Q: What does r2SCAN+rVV10 give for tetragonal barium palladium silver antimonide BaPdAgSb2 (space group I-4m2)?
A: The Sb 5s electron count per atom (filled states) is 1.7, the E_F-referenced center of mass of the occupied Sb 5s partial DOS is -9.72 eV, the Sb 5p electron count per atom (filled states) is 3.9 and the E_F-referenced center of mass of the occupied Sb 5p partial DOS is -3.14 eV.

Q: What does r2SCAN+rVV10 give for monoclinic C5H5CdIN6O (space group P2_1/c)?
A: The Cd 4d electron count per atom (filled states) is 10, the occupied Cd 4d band center relative to the valence band maximum is -6.69 eV, the C 2p electron count per atom (filled states) is 2.4, the occupied C 2p band center relative to the valence band maximum is -5.44 eV, the O 2p electron count per atom (filled states) is 5.1 and the occupied O 2p band center relative to the valence band maximum is -4.26 eV.

Q: What does r2SCAN+rVV10 give for triclinic C14H16N2O3 (space group P-1)?
A: The N 2p electron count per atom (filled states) is 3.2 and the occupied N 2p band center relative to the valence band maximum is -4.94 eV.

Task: estimate the r2SCAN result for orthorhombic MoCo2Rh intermetallic (space group Ama2).
Answer: Mo 4d electron count per atom (filled states) 5.3, E_F-referenced center of mass of the occupied Mo 4d partial DOS -3.22 eV, Co 3d electron count per atom (filled states) 7.8, E_F-referenced center of mass of the occupied Co 3d partial DOS -2.35 eV, Rh 4d electron count per atom (filled states) 8.2 and E_F-referenced center of mass of the occupied Rh 4d partial DOS -3.55 eV